monoclinic ordered Mg0.2Zn0.2Cd0.6S0.2Te0.8 [Cc] by PET-MAD-S 1.6 (machine-learned potential) => modulus of rigidity (Hill average) 15.53 GPa, polycrystalline Young's modulus (Hill) 41.50 GPa, highest Γ-point phonon frequency of the simulation cell 326.4 cm^-1, E_mix (ref. Mg2Cd3STe4 and Zn2Cd3STe4, both Imm2) 0.791 meV/atom, ν_VRH 0.336, longitudinal sound velocity v_l (polycrystalline) 3.486 km/s
trigonal Fr2KCl3 [P-3m1] by SG4 => modulus of rigidity (Hill average) 6.38 GPa, polycrystalline Young's modulus (Hill) 16.45 GPa, c11 20.03 GPa, c12 7.90 GPa, c13 10.52 GPa, c33 19.38 GPa
triclinic Nb4Ru5Ir [P-1] by PET-OMAD-S (machine-learned potential) => modulus of rigidity (Hill average) 96.72 GPa, polycrystalline Young's modulus (Hill) 257.1 GPa, ν_VRH 0.329, longitudinal sound velocity v_l (polycrystalline) 5.691 km/s, transverse acoustic velocity v_T in polycrystalline form 2.873 km/s, θ_D from elastic constants 387.6 K
tetragonal Y4CSn2 [I4/mmm] by DFT-PBEsol => modulus of rigidity (Hill average) 44.05 GPa, polycrystalline Young's modulus (Hill) 110.0 GPa, c11 166.2 GPa, c12 22.56 GPa, c13 31.48 GPa, c33 152.9 GPa
SrRu2O6 [P-31m] by DFT-PBEsol => modulus of rigidity (Hill average) 38.80 GPa, polycrystalline Young's modulus (Hill) 103.1 GPa, c11 221.5 GPa, c12 137.9 GPa, c13 60.26 GPa, c33 90.78 GPa
orthorhombic Cu2GeSSe2 [Cmc21] by PET-OMat-S (machine-learned potential) => modulus of rigidity (Hill average) 26.71 GPa, polycrystalline Young's modulus (Hill) 70.22 GPa, ν_VRH 0.315, longitudinal sound velocity v_l (polycrystalline) 4.388 km/s, transverse acoustic velocity v_T in polycrystalline form 2.283 km/s, θ_D from elastic constants 275.5 K
trigonal Al3B3N3Sb2P [P31m] by MACE-MPA-0 (machine-learned potential) => modulus of rigidity (Hill average) 44.54 GPa, polycrystalline Young's modulus (Hill) 115.1 GPa, highest Γ-point phonon frequency of the simulation cell 696.7 cm^-1, E_mix (ref. AlBNP and AlBNSb, both P3m1) 6.964 meV/atom, ν_VRH 0.292, longitudinal sound velocity v_l (polycrystalline) 5.933 km/s
trigonal Mg2Ir3Sb [P-3m1] by SevenNet-0 (machine-learned potential) => modulus of rigidity (Hill average) 37.45 GPa, polycrystalline Young's modulus (Hill) 105.0 GPa, c11 225.1 GPa, c12 145.3 GPa, c13 143.3 GPa, c33 298.1 GPa
ZnTa2O6 [P42/mnm] by MACE-MPA-0 (machine-learned potential) => modulus of rigidity (Hill average) 83.46 GPa, polycrystalline Young's modulus (Hill) 217.1 GPa, c11 234.6 GPa, c12 142.1 GPa, c13 133.8 GPa, c33 375.1 GPa
monoclinic Ca3Ni2Sn4 [C2/m] by MACE-MPA-0 (machine-learned potential) => modulus of rigidity (Hill average) 19.87 GPa, polycrystalline Young's modulus (Hill) 52.03 GPa, ν_VRH 0.309, longitudinal sound velocity v_l (polycrystalline) 3.639 km/s, transverse acoustic velocity v_T in polycrystalline form 1.912 km/s, θ_D from elastic constants 220.1 K
orthorhombic Pt2Ni3GeSi3 [Amm2] by PET-OMat-S (machine-learned potential) => modulus of rigidity (Hill average) 29.24 GPa, polycrystalline Young's modulus (Hill) 82.74 GPa, highest Γ-point phonon frequency of the simulation cell 379.2 cm^-1, ν_VRH 0.415, longitudinal sound velocity v_l (polycrystalline) 4.479 km/s, transverse acoustic velocity v_T in polycrystalline form 1.709 km/s
tetragonal LaY3Ag4O4 [I4mm] by SevenNet-l3i5 (machine-learned potential) => modulus of rigidity (Hill average) 10.49 GPa, polycrystalline Young's modulus (Hill) 30.04 GPa, highest Γ-point phonon frequency of the simulation cell 541.6 cm^-1, E_mix (ref. LaAgO and YAgO, both P4/nmm) 13.75 meV/atom, ν_VRH 0.431
triclinic Cu3AgGe2S6 [P1] by PET-OMAD-S (machine-learned potential) => modulus of rigidity (Hill average) 26.05 GPa, polycrystalline Young's modulus (Hill) 70.14 GPa, highest Γ-point phonon frequency of the simulation cell 394.5 cm^-1, E_mix (ref. Cu2GeS3 and Ag2GeS3, both Cc) 7.795 meV/atom, ν_VRH 0.346, longitudinal sound velocity v_l (polycrystalline) 4.854 km/s
orthorhombic MgIrP [Pnma] by PET-OMat-S (machine-learned potential) => modulus of rigidity (Hill average) 53.05 GPa, polycrystalline Young's modulus (Hill) 142.1 GPa, ν_VRH 0.340, longitudinal sound velocity v_l (polycrystalline) 4.901 km/s, transverse acoustic velocity v_T in polycrystalline form 2.416 km/s, θ_D from elastic constants 326.9 K
cubic ordered Mg2Si0.5Ge0.5O4 [F-43m] by SevenNet-0+D3(BJ) (machine-learned potential) => modulus of rigidity (Hill average) 102.6 GPa, polycrystalline Young's modulus (Hill) 256.1 GPa, highest Γ-point phonon frequency of the simulation cell 787.7 cm^-1, E_mix (ref. Mg2SiO4 and Mg2GeO4, both Fd-3m) 2.866 meV/atom, ν_VRH 0.248, longitudinal sound velocity v_l (polycrystalline) 8.809 km/s
tetragonal Fe5Pt2PdNi2 [P4mm] by PET-OMat-S (machine-learned potential) => modulus of rigidity (Hill average) 103.3 GPa, polycrystalline Young's modulus (Hill) 258.5 GPa, c11 355.6 GPa, c12 44.65 GPa, c13 125.2 GPa, c33 255.1 GPa
tetragonal CsHBr2 [I4/mcm] by vdW-DF3-opt2 => modulus of rigidity (Hill average) 4.67 GPa, polycrystalline Young's modulus (Hill) 12.48 GPa, c11 19.67 GPa, c12 12.13 GPa, c13 9.47 GPa, c33 15.33 GPa
monoclinic Ag5SnSe6 [C2/m] by PET-OMat-S (machine-learned potential) => modulus of rigidity (Hill average) 10.07 GPa, polycrystalline Young's modulus (Hill) 28.17 GPa, ν_VRH 0.398, longitudinal sound velocity v_l (polycrystalline) 2.908 km/s, transverse acoustic velocity v_T in polycrystalline form 1.197 km/s, θ_D from elastic constants 143.3 K
Hf2Zr2NbN5 [Imm2] by PET-OMAD-S (machine-learned potential) => modulus of rigidity (Hill average) 136.4 GPa, polycrystalline Young's modulus (Hill) 348.1 GPa, ν_VRH 0.276, longitudinal sound velocity v_l (polycrystalline) 6.553 km/s, transverse acoustic velocity v_T in polycrystalline form 3.647 km/s, θ_D from elastic constants 537.7 K
Ca2Mg3Zn [P63/mmc] by MACE-MPA-0 (machine-learned potential) => modulus of rigidity (Hill average) 18.34 GPa, polycrystalline Young's modulus (Hill) 46.23 GPa, c11 56.67 GPa, c12 20.16 GPa, c13 18.62 GPa, c33 61.37 GPa
orthorhombic ordered Cd2Si0.5Ge0.5Se4 [Amm2] by MACE-MPA-0+D3(BJ) (machine-learned potential) => modulus of rigidity (Hill average) 11.51 GPa, polycrystalline Young's modulus (Hill) 30.78 GPa, highest Γ-point phonon frequency of the simulation cell 406.9 cm^-1, ν_VRH 0.337, longitudinal sound velocity v_l (polycrystalline) 3.039 km/s, transverse acoustic velocity v_T in polycrystalline form 1.507 km/s
rhombohedral Fe4Co3 [R-3m] by MACE-MPA-0 (machine-learned potential) => modulus of rigidity (Hill average) 100.1 GPa, polycrystalline Young's modulus (Hill) 258.7 GPa, c11 370.3 GPa, c12 146.0 GPa, c13 113.4 GPa, c33 386.4 GPa
tetragonal ordered LiMg0.5Cd0.5As [P-4m2] by PET-MAD-S 1.6 (machine-learned potential) => modulus of rigidity (Hill average) 37.57 GPa, polycrystalline Young's modulus (Hill) 90.60 GPa, c11 103.1 GPa, c12 22.73 GPa, c13 28.15 GPa, c33 97.66 GPa
Sr2AlGeAs [P21/m] by PET-OMAD-S (machine-learned potential) => modulus of rigidity (Hill average) 14.98 GPa, polycrystalline Young's modulus (Hill) 38.73 GPa, ν_VRH 0.293, longitudinal sound velocity v_l (polycrystalline) 3.552 km/s, transverse acoustic velocity v_T in polycrystalline form 1.924 km/s, θ_D from elastic constants 208.8 K
hexagonal Mg3PdAl3Sn2 [P-62m] by MACE-MPA-0 (machine-learned potential) => modulus of rigidity (Hill average) 18.34 GPa, polycrystalline Young's modulus (Hill) 49.71 GPa, c11 79.01 GPa, c12 47.43 GPa, c13 46.47 GPa, c33 75.81 GPa
tetragonal ordered CdSe0.8Te0.2 [I-4] by bond-order (force field) => modulus of rigidity (Hill average) 17.06 GPa, polycrystalline Young's modulus (Hill) 45.62 GPa, c11 65.54 GPa, c12 33.05 GPa, c13 40.08 GPa, c33 61.91 GPa
cubic Ba4SO3 [P-43m] by DFT-PBEsol => modulus of rigidity (Hill average) 5.44 GPa, polycrystalline Young's modulus (Hill) 15.71 GPa, highest Γ-point phonon frequency of the simulation cell 350.9 cm^-1, E_mix (ref. BaO and BaS, both F-43m) 44.58 meV/atom, ν_VRH 0.444, longitudinal sound velocity v_l (polycrystalline) 3.453 km/s
rhombohedral ordered Cd0.6Hg0.4Se0.2Te0.8 [R3m] by PET-OMAD-S (machine-learned potential) => modulus of rigidity (Hill average) 12.81 GPa, polycrystalline Young's modulus (Hill) 34.87 GPa, c11 63.38 GPa, c12 33.06 GPa, c13 29.22 GPa, c33 66.76 GPa
Sc2Ti2CBi2 [I4/mmm] by PET-MAD-S 1.6 (machine-learned potential) => modulus of rigidity (Hill average) 34.47 GPa, polycrystalline Young's modulus (Hill) 90.01 GPa, c11 148.2 GPa, c12 55.09 GPa, c13 32.23 GPa, c33 159.5 GPa
monoclinic W2CoRuCu3Ni [C2/m] by PET-OMat-S (machine-learned potential) => modulus of rigidity (Hill average) 59.76 GPa, polycrystalline Young's modulus (Hill) 164.2 GPa, highest Γ-point phonon frequency of the simulation cell 245.2 cm^-1, ν_VRH 0.374, longitudinal sound velocity v_l (polycrystalline) 4.870 km/s, transverse acoustic velocity v_T in polycrystalline form 2.187 km/s
Ba2SH2 [P-3m1] by DFT-PBEsol => modulus of rigidity (Hill average) 20.17 GPa, polycrystalline Young's modulus (Hill) 51.27 GPa, c11 62.84 GPa, c12 21.99 GPa, c13 25.85 GPa, c33 62.66 GPa
rock salt germanium selenide by rev-vdW-DF2 => modulus of rigidity (Hill average) 45.71 GPa, polycrystalline Young's modulus (Hill) 110.1 GPa, c11 172.7 GPa, c12 6.94 GPa, c44 29.98 GPa, ν_VRH 0.205